DFT results

PBEsol run on In₂GaYN₄ (Amm2, No. 38) finished: lowest q = 0 optical phonon frequency ν_opt (minus sign if imaginary) = 75.82 cm^-1